First-principles data

| Formula | Symmetry | Case | Method | Density of states within about 0.4 eV of the Fermi level [states/eV per atom] |
|---|---|---|---|---|
| HfZr4TiN6 | No. 6 | neutral missing zirconium atom (site 4 of 4), 24-atom simulation cell | HSE06 | 0.239 |
| HfZr2MoN4 | P3m1 | neutral N interstitial, 32-atom cell | r²SCAN+SOC | 0.331 |